Calculated properties

tetragonal Ag₁₆InGa₇B₈Se₃₂ (I4̄, No. 82), (100)-oriented surface by DFT (r2SCAN) => surface energy γ 0.93 J/m²
orthorhombic AgCd₂GaS₄ (Pmn2₁, No. 31), neutral missing Cd atom (VCd), Cd-rich conditions by r2SCAN+rVV10 => E_form 3.82 eV
orthorhombic Gd₂Co₂AlC (Immm, No. 71) by DFT (r2SCAN) (remark: the magnetic order is undecided) => net magnetization 0.00 μB per atom
cubic Ta₆MoFe (Pm3̄, No. 200) by DFT (r2SCAN) => ρ_calc 15.00 g cm⁻³, ΔE vs. competing phases 107 meV per atom, cohesion energy 7.24 eV atom⁻¹, N(E_F) 0.99 per eV per atom
BaPo (Fm-3m) by r2SCAN+rVV10 => heat of formation -1.86 eV atom⁻¹
tetragonal KNi₂Ge₂ (I4/mmm, No. 139) by DFT (r2SCAN) => computed bandgap energy 0.00 eV
CdZn4Te4Se (Imm2) by DD-RSH-CAM with spin-orbit coupling => computed bandgap energy 2.23 eV
hexagonal Sc₄BiS₂ (P6₃/mmc, No. 194) by r2SCAN+rVV10 => bulk modulus B_0 82 GPa
monoclinic NbB₃ (C2/c, No. 15) by r2SCAN+rVV10 => elongation of the crystal's equilibrium form 1.04, Wulff shape flatness 1.57, Wulff area ratio A_{hkl}/A_total for the dominant form 27 %, Wulff-averaged surface energy 2.33 J/m², formation energy ΔE_f for a 5 nm crystallite -0.362 eV atom⁻¹, Wulff shape sphericity Ψ 0.89
orthorhombic Sr₃Ga₂N₄ (Pnna, No. 52), gap: HSE06, wavelength: 589, thickness: 500 by r2SCAN with independent particles and HSE06's gap => spread of the absorption onset energy E_onset between polarisations 0.31 eV, abs. coeff. (589 nm) 0.00 per μm, theoretical maximum solar cell efficiency for a film 500 nm thick 5.6 %, high-frequency dielectric constant ε_∞ in the independent-particle approximation 5.27, Abbe coefficient 13.4
tetragonal Ag₂CdGeTe₄ (I4̄, No. 82), (102)-oriented surface by DFT (r2SCAN) => surface energy γ 0.32 J/m²
KGe3As3 (Pnma) by hybrid DFT (HSE06) => computed bandgap energy 1.12 eV